Computed values

1. Sr4BiSb (Cmcm): PBEsol energy relative to the I4mm order 0.633 meV/atom
2. CrKLaO₄ (Cmcm), ordered, space group Amm2, 78% unlike pairs: PBEsol (remark: doubtful: it includes the strain energy of another functional's geometry) energy relative to the I4mm order -2.835 meV/atom
3. InN₅Sc₃Y (Cmcm): r2SCAN+rVV10 (remark: doubtful: it includes the strain energy of another functional's geometry) energy relative to the I4mm order 3.646 meV/atom
4. PZT 50/50 (P4mm), ordered, space group P4mm, 33% unlike pairs: r2SCAN+rVV10 (remark: doubtful: it relaxed to a cell whose proportions differ from the given one's by over 8%) energy relative to the I4mm order 6.367 meV/atom